PtSi (100) [Pnma]/CuNbO3 (110) [C2/m] by r2SCAN+rVV10 -> shortest distance across 1.64 Å, interface dipole 0.0780 eV